DFT results

- monoclinic yttrium silver selenide YAgSe$_2$ [P2/m, no. 10]: rMS-RPBEl harmonic average of the effective mass of holes over crystal directions 0.718 m0
- monoclinic barium aluminum oxide Ba$_2$Al$_2$O$_5$ [C2/m, no. 12]: r2SCAN (remark: doubtful) harmonic average of the effective mass of holes over crystal directions 2.866 m0
- rhombohedral Cd$_6$MgSe$_3$Te$_4$ [R3m, no. 160]: PBEsol (remark: doubtful: the gap is so narrow that the bands may be inverted) harmonic average of the effective mass of holes over crystal directions 0.149 m0
- ScBN2 [R3m]: LDA (remark: doubtful) harmonic average of the effective mass of holes over crystal directions 0.708 m0
- monoclinic lutetium yttrium tantalum oxide LuYTa$_2$O$_8$ [P2, no. 3]: vdW-DF-cx harmonic average of the effective mass of holes over crystal directions 1.920 m0
- KRb2Sc3Te6 [Cm]: AK13 harmonic average of the effective mass of holes over crystal directions 0.495 m0
- MgWO4 [C2/c]: rVV10 (remark: doubtful) harmonic average of the effective mass of holes over crystal directions 1.457 m0
- monoclinic As$_3$Mg$_2$SbSr$_4$ [Cm, no. 8]: r2SCAN harmonic average of the effective mass of holes over crystal directions 0.449 m0, highest phonon frequency at q = 0 for the cell used in the calculation 272.0 cm^-1, mixing enthalpy with respect to Cmc21 Sr$_2$MgSb$_2$ and Cmc21 Sr$_2$MgAs$_2$ 4.284 meV atom⁻¹
- rhombohedral BCd$_2$Cl$_2$CsO$_3$ [R32, no. 155]: r2SCAN harmonic average of the effective mass of holes over crystal directions 2.166 m0, highest phonon frequency at q = 0 for the cell used in the calculation 1236 cm^-1
- hexagonal CCaCsFO$_3$ [P$\bar{6}$m2, no. 187]: LDA (remark: doubtful) harmonic average of the effective mass of holes over crystal directions 1.611 m0
- Sn2HfSiO6 [R3]: PBEsol harmonic average of the effective mass of holes over crystal directions 0.458 m0
- rhombohedral Ba$_4$OSe$_3$ [R$\bar{3}$m, no. 166]: PBEsol harmonic average of the effective mass of holes over crystal directions 0.522 m0, arithmetic mean of the Voigt and Reuss shear moduli 16.17 GPa, modulus of elasticity (Hill average) 43.28 GPa, second-order elastic constant C$_{11}$ 58.10 GPa, second-order elastic constant C$_{12}$ 42.87 GPa
- orthorhombic Br$_2$Cl$_3$Cs$_2$IS [Fmm2, no. 42]: PBEsol harmonic average of the effective mass of holes over crystal directions 1.049 m0, arithmetic mean of the Voigt and Reuss shear moduli 6.40 GPa, modulus of elasticity (Hill average) 16.14 GPa, highest phonon frequency at q = 0 for the cell used in the calculation 320.6 cm^-1, mixing enthalpy with respect to I4/mmm Cs$_2$SCl$_4$Br$_2$ and I4/mmm Cs$_2$SI$_4$Br$_2$ 12.23 meV atom⁻¹, Hill-averaged Poisson ratio 0.262
- trigonal rubidium strontium oxide Rb$_2$SrO$_2$ [P$\bar{3}$m1, no. 164]: mBEEF (remark: doubtful: the gap is so narrow that the bands may be inverted) harmonic average of the effective mass of holes over crystal directions 0.755 m0
- rhombohedral Mg$_2$O$_6$SbY [R3, no. 146]: PBEsol (remark: doubtful) harmonic average of the effective mass of holes over crystal directions 3.319 m0
- trigonal As$_2$BaO$_8$Ti [P$\bar{3}$, no. 147]: HSE06 (remark: doubtful) harmonic average of the effective mass of holes over crystal directions 1.808 m0